Simulation summary

CaIn2Si2 [P2], point defect Sb_Si (5-fold site), 1/12 substitution by PBEsol -> density of states within about 0.4 eV of the Fermi level 0.209 states/eV per atom
ordered Sc0.75Al0.25N [Pm-3m], neutral point defect Vac_N (next to 6 Sc), 32-atom supercell by PBE -> mean outward shift of the defect site's first shell of neighbours 0.060 Å, largest shift of a host atom 0.060 Å
ordered GaSe0.5S0.5 [P-3m1], two-dimensional structure, 2-layer slab by HSE06@PBE -> ionization potential 6.26 eV
Rh2CdGe3 [Fmm2] by LDA -> computed band gap 0.00 eV
TlIn3N4 [P3m1], point defect Hg_In (site 2 of 3), 1/12 substitution by HSE06 (remark: doubtful: the step to a band edge, which was taken from another method's bands, may not hold here) -> computed gap between filled and empty levels 0.000 eV
Li8SeS3 [Pm-3m] by PBE -> hole mass (harmonic mean over directions) 0.690 m_e, shear modulus (Hill average) 31.15 GPa, Young's modulus (Hill average) 73.75 GPa, highest zone-centre vibration of the computed cell 497.2 cm⁻¹, energy of mixing from Li2S and Li2Se in the Fm-3m structure 5.312 meV/atom, Poisson's ratio (Hill average) 0.184
alpha-SnO by SevenNet-0 (machine-learned potential) (remark: doubtful: it includes the strain energy of another functional's geometry) -> formation energy -1.31 eV/atom [expt.: formation enthalpy = -1.48 eV/atom (tetragonal)]
galena (PbS) [Fm-3m], (001) surface, 6.0 Å film by PBE0@PBE -> ionization potential 5.31 eV [expt.: PbS (Fm-3m): ionisation energy = 5 eV (photoemission threshold)]
LiCrRu2 [Fm-3m], point defect Mn_Ru, 1/16 substitution by PBE -> lattice constant a 5.825 Å, mean distance from the doped site to its 8 nearest neighbours 2.548 Å, change in volume per atom -0.038 %
In4B2As3P3 [P1] by r2SCAN (remark: doubtful: it includes the strain energy of another functional's geometry) -> energy of mixing from In2BAs3 and In2BP3 in the Imm2 structure -19.96 meV/atom
Pd3RuPt2Si3 [Amm2] by PBEsol -> mean distance from Pt to its 4 nearest neighbours 2.448 Å
rhombohedral Bi2Se3 [R-3m], two-dimensional structure, 3-layer slab by PBE+D3(BJ) -> cleavage energy 0.41 J/m2